Simulation summary

ScInAlN3 (space group P3m1), under biaxial strain of +1% in the (0001) plane by PET-OMat-S (machine-learned potential) → volume per atom 11 Å³ per atom